DFT results

Q: What does r2SCAN-L give for BaSrCu3O5 in Amm2, no. 38 (remark: doubtful: it includes the strain energy of another functional's geometry)?
A: The energy of mixing from Sr2Cu3O5 and Ba2Cu3O5 in the Cmmm structure is 12.68 meV/atom.